{"compound": "AcIr2", "space_group": "Fd-3m", "method": "r²SCAN", "shear modulus [GPa]": 61, "Young's modulus [GPa]": 163}
{"compound": "EuNiSi", "space_group": "I4_1md", "method": "r²SCAN", "shear modulus [GPa]": 38, "Young's modulus [GPa]": 98}
{"compound": "BaUO4", "space_group": "R-3m", "method": "r²SCAN", "shear modulus [GPa]": 33, "Young's modulus [GPa]": 91}
{"compound": "marcasite LiO2", "space_group": "Pnnm", "method": "r2SCAN+rVV10", "shear modulus [GPa]": 41, "Young's modulus [GPa]": 100}
{"compound": "Mo2BP", "space_group": "Amm2", "method": "r²SCAN", "shear modulus [GPa]": 158, "Young's modulus [GPa]": 395}
{"compound": "double perovskite Ca2ZnWO6", "method": "r²SCAN", "shear modulus [GPa]": 67.7, "Young's modulus [GPa]": 178}
{"compound": "TlAl2AsO6", "space_group": "C2/m", "method": "r2SCAN+rVV10", "shear modulus [GPa]": 41, "Young's modulus [GPa]": 105}
{"compound": "TaRe", "space_group": "Pm-3m", "method": "PBE", "shear modulus [GPa]": 146.5, "Young's modulus [GPa]": 375}
{"compound": "ReNiAl2", "space_group": "I4/mmm", "method": "r²SCAN", "shear modulus [GPa]": 102, "Young's modulus [GPa]": 261}
{"compound": "LiLuSn", "space_group": "P6_3mc", "method": "r²SCAN", "shear modulus [GPa]": 49.7, "Young's modulus [GPa]": 117}
{"compound": "HoOsB2", "space_group": "Pnma", "method": "PBE", "shear modulus [GPa]": 130, "Young's modulus [GPa]": 324}
{"compound": "BaPt2Ag3", "space_group": "P6/mmm", "method": "r²SCAN", "shear modulus [GPa]": 37, "Young's modulus [GPa]": 97}
{"compound": "Be3SiO5", "space_group": "P2_1", "method": "r²SCAN", "shear modulus [GPa]": 100, "Young's modulus [GPa]": 240}
{"compound": "K2AgCuO4", "space_group": "Amm2", "method": "r2SCAN+rVV10", "shear modulus [GPa]": 17.7, "Young's modulus [GPa]": 46.3}
{"compound": "LiB9", "space_group": "P6_3/mmc", "method": "PBE", "shear modulus [GPa]": 102, "Young's modulus [GPa]": 254}
{"compound": "Ba2InO3Br", "space_group": "P4/nmm", "method": "r2SCAN+rVV10", "shear modulus [GPa]": 36, "Young's modulus [GPa]": 91}